When Co2Fe4Mn3Si3 (Imm2) is calculated with DFT-PBE, the magnetic moment is 0.92 μB/atom.
We ran DFT (r2SCAN) on Pb2Ni2F15 (P1) and found that its magnetic moment is 0.00 μB/atom.
We ran DFT-PBE on Li7Sc2Zn3 (P4/mmm) and found that its magnetic moment is 0.00 μB/atom.
When NiMg3N (Pm-3m) is calculated with DFT (r2SCAN), the magnetic moment is 0.00 μB/atom.